Calculated properties

Q: What does rev-vdW-DF2 give for Sc(cyclo[C(CH2)CHCHCHCH])(MeCp)2 adsorbed on Sc/Si-terminated ScSi(010) (axes c < a < b) (remark: an adsorbate's ring lies on the surface, and has nearly left its metal)?
A: The shortest Sc–Si bond length between adsorbate and surface is 2.93 angstrom, the nearest-neighbor distance from adsorbate Sc to surface Sc is 3.29 angstrom, the shortest C–Sc bond length between adsorbate and surface is 2.32 angstrom, the shortest H–Sc bond length between adsorbate and surface is 2.16 angstrom, the r_max(Sc–C), adsorbate-internal bonds is 2.73 angstrom and the Sc–H bond length in the adsorbate is 2.28 angstrom.